Computed values

According to HSE06, Al on Hf's site next to Ti on Hf's site in monoclinic HfO2 in P21/c (charge 0, spin 1/2, about C1 symmetry, nucleus: Hf with 7 O at 2.04 to 2.26 Å, 3.65 Å from the atom with the most spin) (remark: a lower, rearranged state exists; the isotropic part lacks core polarization) has a Hf-177 isotropic HFCC of -1.20 MHz and a ¹⁷⁷Hf anisotropic hyperfine parameter b (A∥ = a + 2b) of -0.06 MHz.